Calculated properties

Task: estimate the DFT-PBEsol result for a single Cu adatom on the Ti(0001) surface (remark: the program warned about an electronic state).
Answer: distance to the nearest Ti atom (at the easiest hop's saddle) 2.50 Å, height above the clean surface's outermost atom (at the easiest hop's saddle) 1.82 Å and magnitude of its Hirshfeld spin moment (at the easiest hop's saddle) 0.02 μB